crystal & space group & system & functional & remark & result \\
\hline
Y$_2$PtSi$_3$ & #191 & Sb replacing Si, 1 out of 12 & r²SCAN & - & electronic DOS in a window of about ±0.4 eV centered on the Fermi energy 0.303 states/eV per atom \\
K$_2$AgCoH$_6$ & #164 & - & optB88-vdW & doubtful: it includes the strain energy of another functional's geometry & enthalpy of formation -0.29 eV/atom \\
TiNbSi2As2 & P4mm & Mn substituting for Ti, 1 in 4 & GGA-PBEsol & - & electronic DOS in a window of about ±0.4 eV centered on the Fermi energy 0.328 states/eV per atom; degree of spin polarisation around E$_F$ 6.93 %; cell spin magnetic moment 1.169 μB; max. atomic spin moment m$_s$ 1.401 μB \\
Cu2InAlS4 & I-42m & - & r²SCAN & - & calculated E$_g$ 0.92 eV \\
IrCuAl$_2$ & #225 & neutral Ir-on-Cu antisite defect, 32-atom supercell, referenced to the pure elements & MS-PBEl & doubtful: it includes the strain energy of another functional's geometry & formation energy -1.59 eV \\
MgZr & P4/nmm & (101) surface, 8.7 Å film & LDA & - & electronic DOS in a window of about ±0.2 eV centered on the Fermi energy 1.041 states/eV per atom \\
BaSr$_2$RhO$_5$ & #71 & - & GGA-PBEsol & - & electronic DOS in a window of about ±0.2 eV centered on the Fermi energy 0.433 states/eV per atom; max. atomic spin moment m$_s$ 0.000 μB \\
CaAu2AgZn2 & P-3m1 & (11-20) surface, 8.9 Å film & LDA & - & work function Φ 3.79 eV \\
Rh$_2$Sn & #62 & - & SCAN & - & electronic DOS in a window of about ±0.4 eV centered on the Fermi energy 0.680 states/eV per atom \\
Y$_6$ZnTe$_2$ & #189 & Se replacing Te, 1 out of 6 & r2SCAN+SOC & doubtful: it includes the strain energy of another functional's geometry & substitution energy E$_{sub}$ -0.16 eV \\
Ce$_2$Br$_5$ & #11 & - & HISS & - & max. atomic spin moment m$_s$ 1.158 μB \\
AgBiF$_4$ & #123 & - & GGA-PBEsol & - & calculated smallest valence-to-conduction band gap at the same k-point 1.938 eV \\
Sr$_2$AgAl & #11 & (010) slab, slab thickness = 11.6 Å & r2SCAN+SOC & - & electronic DOS in a window of about ±0.2 eV centered on the Fermi energy 0.640 states/eV per atom \\
NaLi$_2$AcP$_2$ & #164 & - & HSE06 & - & enthalpy of formation -1.02 eV/atom \\
Mg$_2$Au$_4$Sn & #12 & neutral Mg-on-Sn antisite defect, 42-atom host supercell & r²SCAN & - & electronic DOS in a window of about ±0.4 eV centered on the Fermi energy 0.290 states/eV per atom \\
NaBaBO$_3$ & #12 & neutral vacancy on the Ba sublattice, 48-atom host supercell & r2SCAN+D3(BJ)-ATM & - & calculated max. energy gap near E$_F$ 4.467 eV; calculated energy gap between occupied and unoccupied states 0.000 eV \\